Computed values

Compound & Space group & Method & Electronic permittivity & Ionic permittivity & Refractive index & Birefringence & Reflectance below the gap & Electronic polarisability [Å³ per formula unit] \\
\hline
VZrSi$_2$O$_7$ & C2, No. 5 & r2SCAN+U and HSE06 & 3.31 & 5.75 & 1.82 & 0.065 & 0.084 & 13.4 \\